Computed values

Crystal, Space group, Case, Theory, Remark, Result
1T-HfS2, "P-3m1, #164", -, PET-OMAD-S+D3(BJ) (machine-learned potential), -, average volume per atom 20.3 Å³ per atom
Mn2Cu3, "C2/m, #12", "(100) slab, 11.0 Å thick film", DFT-PBEsol, -, net magnetic moment μ 1.42 μB per atom
Sr2HfRuO6, "I4/m, #87", "(100) slab, 11.4 Å thick film", DFT-PBE, "doubtful: differences from other cells or methods may come from unequal k-meshes, smearings or other settings", maximum local spin moment 1.016 Bohr magnetons
LiBiHf2O6, R3, "Na substituting for Li, 1 in 4", HSE06@PBE, -, theoretical maximum gap around the Fermi energy 4.253 eV; theoretical HOMO-LUMO energy gap ΔE_HL 4.253 eV
ordered Na0.5Li0.5S, "C2/m, #12", -, DFT-PBEsol, -, separation of the closest pair of atoms 2.123 Å
ordered In0.5Ga0.5Se, "R3m, #160", "Sb on the Se site (next to 3 In), 1/14 substitution", RPBE+D3, doubtful: it includes the strain energy of another functional's geometry, energy of substitution 1.84 eV
Sn4GeSeTe4, R3m, "(11-20) surface, 4.4 Å film", DFT (LDA), doubtful: it includes the strain energy of another functional's geometry, E_surf 0.32 J/m2
ordered Si0.5Ge2.5N4, "Pm, #6", "neutral Si on the Ge site (site 5 of 5), 28-atom supercell", HSE06@PBE, -, theoretical maximum gap around the Fermi energy 4.108 eV; theoretical HOMO-LUMO energy gap ΔE_HL 4.108 eV